First-principles data

harmonic transition-state theory on r²SCAN+rVV10//rev-vdW-DF2 predicts that the reaction CHCHCHCC* → CCHCHCC* + H* on Mo(111) (remark: the same calculation in rev-vdW-DF2 missed its lab check on barriers) has a decadic logarithm of the forward rate coefficient in s⁻¹ at 200 °C of 7.2, a decadic logarithm of the forward rate coefficient in s⁻¹ at 300 °C of 8.3, a decadic logarithm of the forward rate coefficient in s⁻¹ at 400 °C of 9.1 and a lg(k_rev/s⁻¹) at 300 °C, site-normalised, unit coverages of 6.9.

harmonic transition-state theory on RPBE//rev-vdW-DF2 predicts that the reaction NH2* + O* → NH* + OH* on Ru(10-15) has a log10 of the forward rate constant in s⁻¹ at 200 °C, per site at unit coverages of -4.3, a log10 of the forward rate constant in s⁻¹ at 300 °C, per site at unit coverages of -1.4, a log10 of the forward rate constant in s⁻¹ at 400 °C, per site at unit coverages of 0.7 and a lg(k_rev/s⁻¹) at 300 °C, site-normalised, unit coverages of 2.1.

harmonic transition-state theory on r²SCAN+rVV10//rev-vdW-DF2 predicts that the reaction iPr-amd* → CH3CH(CH3)NC(CH2)NCH(CH3)CH3* + H* on Si-terminated NiSi2(111) (iPr-amd: N,N'-diisopropylacetamidinate) (remark: the same calculation in rev-vdW-DF2 missed its lab check on barriers) has a decadic logarithm of the forward rate coefficient in s⁻¹ at 200 °C of 5.3, a decadic logarithm of the forward rate coefficient in s⁻¹ at 300 °C of 6.6, a decadic logarithm of the forward rate coefficient in s⁻¹ at 400 °C of 7.5 and a lg(k_rev/s⁻¹) at 300 °C, site-normalised, unit coverages of 3.9.

harmonic transition-state theory on optB88-vdW//rev-vdW-DF2 gives SiO* dissociation to O* and Si* on the Ir(111) surface (remark: the same calculation in rev-vdW-DF2 missed its lab check on barriers) a decadic logarithm of the forward rate coefficient in s⁻¹ at 200 °C of -1.6, a decadic logarithm of the forward rate coefficient in s⁻¹ at 300 °C of 0.9, a decadic logarithm of the forward rate coefficient in s⁻¹ at 400 °C of 2.6, a lg(k_rev/s⁻¹) at 300 °C, site-normalised, unit coverages of 6.4 and a log₁₀ of the surface reaction probability per collision from the gas phase at 300 °C of 0.0.

harmonic transition-state theory on rev-vdW-DF2 gives the reaction TiI4* + SiH3* → TiI3* + SiH3I* on Si/Ti-terminated C54-TiSi2(131) (axes a < b < c) (remark: this method missed its lab check on barriers; the saddle has no imaginary mode on a rigid slab) a log10 of the forward rate constant in s⁻¹ at 200 °C, per site at unit coverages of -1.1, a log10 of the forward rate constant in s⁻¹ at 300 °C, per site at unit coverages of 1.3, a log10 of the forward rate constant in s⁻¹ at 400 °C, per site at unit coverages of 3.1 and a lg(k_rev/s⁻¹) at 300 °C, site-normalised, unit coverages of 5.5.

harmonic transition-state theory on optB88-vdW//rev-vdW-DF2 predicts that AlF* dissociation to Al* and F* on the Rh(211) surface (remark: the same calculation in rev-vdW-DF2 missed its lab check on barriers) has a decadic logarithm of the forward rate coefficient in s⁻¹ at 200 °C of -5.5, a decadic logarithm of the forward rate coefficient in s⁻¹ at 300 °C of -2.3, a decadic logarithm of the forward rate coefficient in s⁻¹ at 400 °C of -0.1, a lg(k_rev/s⁻¹) at 300 °C, site-normalised, unit coverages of 9.0 and a log₁₀ of the surface reaction probability per collision from the gas phase at 300 °C of 0.0.

harmonic transition-state theory on r²SCAN+rVV10//rev-vdW-DF2 gives the elementary step CH2C(CH2)C(CH2)CH2* → CH2C(CH)C(CH2)CH2* + H* on the Ru/Si-terminated (110) surface of RuSi in the CsCl structure type (remark: the same calculation in rev-vdW-DF2 missed its lab check on barriers) a decadic logarithm of the forward rate coefficient in s⁻¹ at 200 °C of 4.1, a decadic logarithm of the forward rate coefficient in s⁻¹ at 300 °C of 5.6, a decadic logarithm of the forward rate coefficient in s⁻¹ at 400 °C of 6.6 and a lg(k_rev/s⁻¹) at 300 °C, site-normalised, unit coverages of 7.9.

harmonic transition-state theory on optB88-vdW//rev-vdW-DF2 predicts that the reaction SiHBr2* → SiHBr* + Br* on Si-terminated NbSi2(10-12) (remark: the same calculation in rev-vdW-DF2 missed its lab check on barriers; no saddle, as the path falls straight to the products) has a decadic logarithm of the forward rate coefficient in s⁻¹ at 200 °C of 12.3, a decadic logarithm of the forward rate coefficient in s⁻¹ at 300 °C of 12.3, a decadic logarithm of the forward rate coefficient in s⁻¹ at 400 °C of 12.4 and a lg(k_rev/s⁻¹) at 300 °C, site-normalised, unit coverages of 6.0.